DFT results

Crystal & Symmetry & System & Functional & Remark & Result \\
\hline
C12H10Cl2HgN2O4 & #2 & at 2 GPa & HSE06+D3(BJ) & doubtful & hole conductivity effective mass (directional harmonic mean) 1.693 m_0 \\
Ba2Y2O5 & P21/c & - & r2SCAN & doubtful: the cell's symmetry or starting geometry may have kept it from a lower structure & E_f -3.21 eV atom⁻¹ \\